1. Y-doped rocksalt ZnO with Y on 12.5% of cation sites and charge-compensating cation vacancies on 6.25%, cell and ions relaxed to zero stress, single Zn<sub>39</sub>Y<sub>6</sub>O<sub>48</sub> SQS cell: DFT (LDA) (remark: not checked against measurements) lattice constant a 4.296 Å
2. O/Ru(0001) at a coverage of 15.9 atoms/nm², recoil ejection of O from the surface, oxygen at the very top of the slab, attached through 3 O–Ru bonds, recoiling perpendicularly outward, 0 K, 0.76 nm² cell: DFT (r2SCAN) (remark: this method missed its lab check on differences between elements' cohesive energies) vertical dissociation energy for removing a neutral oxygen atom at fixed geometry 4.60 eV
3. *C<sub>6</sub>H<sub>6</sub> + *O → *cyclo[CCHCHCHCHCH] + *OH on the (100) facet of Ir: harmonic transition-state theory on RPBE//rev-vdW-DF2 log10 of the forward reaction rate per site in s⁻¹ at unit coverages and 200 °C 0.7, log10 of the forward reaction rate per site in s⁻¹ at unit coverages and 300 °C 2.7, log10 of the forward reaction rate per site in s⁻¹ at unit coverages and 400 °C 4.1, log10 of the site-normalized backward rate constant in s⁻¹ at unit coverages, 300 °C 8.4
4. GaN(0001) with three Cl for every four top Ga atoms, one impact of a neutral 25 eV Ar atom, impinging along the normal, 0.1 Å off the middle of the widest gap between top atoms, lateral distances 0.89 Å to Ga sitting 0.1 Å below the top and 0.96 Å to N sitting 0.7 Å below the top, 0 K slab, depths referenced to the host's top atom (positive below, negative above): r²SCAN molecular dynamics (remark: one trajectory, not a mean) ΔE<sub>pot</sub> at 237 fs 8.98 eV, ΔE<sub>pot</sub> at 278.4 fs 10.46 eV
5. bare Ni(111) substrate, ordered monolayer of the phosphonic acid C10H6F17O3P (R-PO(OH)2 → RPO3H* + ½ H2, R = 1H,1H,2H,2H-perfluorodecyl): optB88-vdW on rev-vdW-DF2 geometries (remark: not checked against measurements; a small difference, which magnifies errors) ΔE per added molecule (2.40 → 2.75 molecules/nm², ΔE < 0 favorable) -0.4 eV, ΔE per added molecule (2.75 → 3.21 molecules/nm², ΔE < 0 favorable) -5.1 eV
6. amorphous InGaZnO4 (cooled at 270 K/ps), In atom (neighbours O at 2.03, 2.07, 2.15, 2.22 and 2.27 Å; nearest metal Ga at 3.01 Å; 2.2 Å from the defect) at an O vacancy (charge +2; the missing O was bonded to 1 In, 1 Ga and 1 Zn; nearest metals Zn at 1.9 Å, In at 2.2 Å, Zn at 2.5 Å, Ga at 3.1 Å and Zn at 3.4 Å): r²SCAN ΔSCF (remark: not checked against measurements; a learned potential made the glass; includes a lasting rearrangement of the glass; without the cell's charged background, about 0.2 eV higher per unit of positive charge) In 3d XPS binding energy shift vs. the mean over In atoms in the defect-free film 0.14 eV
7. gaseous PtMe2(PMe3)⁻, doublet, anion of: dimethyl(trimethylphosphine)platinum: ωB97X-D3(BJ) highest Hirshfeld spin density on any one methyl ligand 0.20, Hirshfeld spin on the P(CH3)3 fragment 0.15
8. diffusion of the interstitial C along the coincidence interface of tetragonal MoSi2(110) with N-terminated TiN(111), matched at 4:9 surface cells, rotated by 0.1°, TiN strained by 0.9% and 0.6%: DFT (PBEsol) (remark: the same calculation in r2SCAN missed its lab check; an idealized interface; some host atoms leave their sites in the lowest form) segregation energy of the defect from the MoSi<sub>2</sub> lattice interior (negative = trapped at the boundary) -3.15 eV